Calculated properties

crystal & symmetry & case & theory & result \\
\hline
Sr3Zn2As4(20-1) surface & C2/m & - & DFT (r2SCAN) & specific surface energy 0.61 J m⁻² \\
ordered W0.75Mo0.25 & Fm-3m & - & the Boltzmann equation for a metal (on r2SCAN's electron-phonon coupling, with PBEsol's spin-orbit correction) & electronic mean free path ℓ at room temperature from r²SCAN, with any spin–orbit coupling correction included 17.0 nm; phonon-limited electrical resistivity at room temperature 6.57 uOhm cm; ρ(300 K) for 8 nm × 8 nm wire (r2SCAN, SOC-corrected where applicable) 20.5 uOhm cm; τ_Drude (300 K, r2SCAN, SOC-corrected where applicable) 17.4 fs; resistivity anisotropy ρ_max/ρ_min (r2SCAN, with any spin-orbit correction) 1.00; electrical resistivity due to phonon scattering at room temperature in the direction of highest conductivity (r²SCAN plus any spin-orbit coupling correction) 6.57 uOhm cm \\
Cs2NaNbSe4 & Fddd & - & hybrid DFT (HSE06) & calculated Eg (direct) 2.79 eV \\
Y2PtGe & Amm2 & - & DFT (r2SCAN) & avg. imaginary dielectric constant from band-to-band transitions (800–2500 nm) 22.7; mean absorption cross section per unit volume of a small sphere in water at wavelengths from 700 to 1350 nm 5.7 μm² per μm³; mean absorption cross section per unit volume of a small sphere in water at wavelengths from 400 to 700 nm 17.9 μm² per μm³ \\
Ca4CdSe5 & R3m & - & hybrid DFT (HSE06) & maximum directional lattice thermal conductivity κ_lat at room temperature (BTE with HSE06 force constants) 4.23 W m-1 K-1 \\
ordered W0.25Mo0.75(221) surface & Fm-3m & - & DFT (r2SCAN) & E_vac − EF 4.09 eV \\
Ba2Ga2O5 & Pbca & temperature: 300, mass of: Ba, mass: 87.6 & Boltzmann equation in r2SCAN, with Ba's mass set to 87.6 & coherence fraction κC/(κP + κC) at room temperature from r2SCAN BTE calculations with one element's mass modified 25.53 %; four-phonon contribution to the total scattering rate of heat-carrying phonons at room temperature with one element's mass modified (BTE, r2SCAN) 10.2 %; phonon mean free path at 50% cumulative lattice thermal conductivity at room temperature (BTE, r2SCAN, one element's mass changed) 28.4 nm; a-axis lattice thermal conductivity κ_lat at room temperature with mass substitution on one element (r2SCAN, phonon BTE) 2.18 W m-1 K-1; κl,b (300 K, BTE, r2SCAN, mass substitution on one element) 1.55 W m-1 K-1; κL along c at room temperature (r2SCAN BTE, mass of one atomic species changed) 2.48 W m-1 K-1 \\
kesterite Cu2ZnSiS4 & I-4 & - & HSE06 with independent particles & Vd (HSE06 bands) 15.5; ε∞ (HSE06-IPA) 5.86; HSE06 absorption coefficient at 248 nm 48.62 per μm \\